Calculated properties

When the (11-20) face of lithium gallium selenide (LiGaSe2) [R3m] (6.1 Å slab) is calculated with LDA, the E_vac − E_CBM is 4.72 eV.
When a neutral nitrogen vacancy (VN) (next to 2 Ge and 2 Si) in SnGe3Si2N8 [R3m] (28-atom simulation cell, with respect to the elemental phases) is calculated with PBE (remark: doubtful: it includes the strain energy of another functional's geometry), the formation energy E_f is 3.27 eV.
When AlIn3PAs3 [Amm2] is calculated with PBEsol, the transverse wave speed cT in a polycrystalline solid is 2.483 km s⁻¹ and the ΘD (elastic) is 278.0 K.
When the (100) surface of LiLaSb2 [P4/nmm] (4.3 Å film) is calculated with vdW-DF-cx, the computed band gap is 0.00 eV.
We ran PBE+D3(BJ) on the (11-20) surface of AuGaTe2 [P3m1] (8.8 Å film) and found that its ionisation energy is 5.00 eV.
When RuNiSi2 [P4/mmm] is calculated with revTPSS, the density of states within about 0.4 eV of the Fermi energy is 0.360 states/eV per atom.
We ran PBE on the (100) surface of HfO2 [P42/nmc] (7.2 Å film) and found that its ionisation energy is 5.87 eV.
When a film with its surfaces parallel to the (110) planes of sodium bismuthide (Na3Bi) (approximately 13 Å thick, with Ag on the outermost Na sites) is calculated with r2SCAN+D4, the computed band gap is 0.00 eV.
When TiVO4 [P-421m] is calculated with r2SCAN+rVV10, the density of states within about 0.4 eV of the Fermi energy is 0.351 states/eV per atom, the spin polarisation of the electronic states near the Fermi level is 99.51 % and the maximum site-projected spin moment is 0.803 μ_B.
We ran PET-MAD-S 1.6 (machine-learned potential) on substitutional phosphorus on the sulfur site (PS) (site 1 of 3) in TaMoS3Se [P3m1] (1 of 12 replaced) (remark: doubtful: it includes the strain energy of another functional's geometry) and found that its ΔE_sub is 1.95 eV.
When the (100) surface of TiWO5 [Pmn21] (5.7 Å film) is calculated with vdW-DF-C09 (remark: doubtful: it includes the strain energy of another functional's geometry), the surface energy per unit area is 0.90 J m⁻².
When a Ti4CN(100) slab [C2/m] (13.4 Å slab) is calculated with LDA, the work function φ is 4.04 eV.